crystal & space group & system & theory & result \\
\hline
BaAg$_{2}$Al$_{2}$ & I4/mmm & (100) surface, thickness t = 4.4 Å & DFT-r2SCAN & density of states N(E) averaged over approximately E$_{F}$ ± 0.2 eV 0.592 states/eV per atom \\
ZrCrB & P4/nmm & - & DFT-r2SCAN & density of states N(E) averaged over approximately E$_{F}$ ± 0.2 eV 0.612 states/eV per atom \\
ZrCuGe & P4/nmm & - & DFT-PBEsol & density of states N(E) averaged over approximately E$_{F}$ ± 0.2 eV 0.397 states/eV per atom; Voigt–Reuss–Hill shear modulus 84.05 GPa; isotropic Young's modulus in the Voigt–Reuss–Hill (VRH) scheme 212.2 GPa; elastic constant C$_{11}$ 241.0 GPa; elastic constant C$_{12}$ 97.48 GPa; elastic constant C$_{13}$ 103.8 GPa \\
Ti$_{3}$In$_{2}$ & R$\bar{3}$m & (0001) surface, thickness t = 4.9 Å & HSE12s & density of states N(E) averaged over approximately E$_{F}$ ± 0.2 eV 0.544 states/eV per atom; spin polarization P close to the Fermi level 61.22 %; highest spin magnetic moment among all atomic sites 1.409 Bohr magnetons \\